PBEsol run on monoclinic Sr2SiSe5 (#8), using the Ba2SiSe5 cell parameters finished: frequency of the lowest Γ-point optical mode (negative values denote imaginary frequencies) = 26.61 cm⁻¹
bond-order (force field) run on sphalerite-type cadmium(II) selenide, uniaxial strain ε = +3% along [110] (remark: without LO-TO splitting) finished: highest-frequency Γ mode without LO–TO splitting = 225 cm⁻¹ [measured: unstrained CdSe (zincblende, F-43m): zone-centre TO phonon = 169 cm⁻¹ (300 K)]
PBEsol run on rhombohedral AuSn2Sb (#160) finished: Debye temperature ΘD from the average sound velocity = 144.3 K
HSE06 run on tetragonal Rh2PtGa (#123) (remark: without LO-TO splitting) finished: highest-frequency Γ mode without LO–TO splitting = 233 cm⁻¹
PET-OMat-S (machine-learned potential) run on trigonal Ag2HfAs2 (#164) finished: C44 = 50.21 GPa, polycrystalline Poisson's ratio ν (Hill average) = 0.321, longitudinal acoustic velocity (polycrystalline average) = 3.966 km/s, isotropic aggregate VS = 2.037 km/s, Debye temperature ΘD from the average sound velocity = 249.0 K
r2SCAN run on tetragonal TaCuAl2 (#123), using the TaCuGa2 cell parameters finished: DOS near EF (about ±0.2 eV) = 0.244 states/eV per atom, mean carrier speed at the Fermi energy = 6.696 10⁵ m/s
PBEsol run on CaPtP (P63/mmc) finished: C33 = 108.2 GPa, C44 = 34.74 GPa, polycrystalline Poisson's ratio ν (Hill average) = 0.329, longitudinal acoustic velocity (polycrystalline average) = 4.514 km/s, isotropic aggregate VS = 2.281 km/s, Debye temperature ΘD from the average sound velocity = 282.5 K
r2SCAN run on rhombohedral Na2SnTeO6 (#146), uniaxial strain ε = +2% along [0001] finished: calculated minimum direct energy gap = 3.449 eV
MS1 run on orthorhombic ScPb2TaO6 (#38) finished: formation energy from the elements = -2.4 eV/atom
WC run on cubic MgPdCuGa (#216), using the MgPdCuSi cell parameters finished: calculated bandgap = 0.0 eV
PBEsol run on LiLa2CuO2Se2 (P-4m2) finished: average electron effective mass = 0.46 m_e
MACE-MPA-0 (machine-learned potential) run on trigonal LaTiNi2Ge2 (#164) finished: cell volume per atom = 18 Å^3/atom